Computed values

With PBE, we obtain for wurtzite copper(I) chloride (uniaxially strained by -2% along [11-20]) a calculated smallest direct gap of 0.574 eV. Experimentally, unstrained CuCl (F-43m) has a band gap of 3.31 eV.